First-principles data

compound & space group & theory & m$_e$* [m₀] \\
\hline
Rb2KAs2Cl9 & P321 & r2SCAN+rVV10 & 0.55 \\
CdLuCsTe$_3$ & Cmcm & r2SCAN+rVV10 & 0.46 \\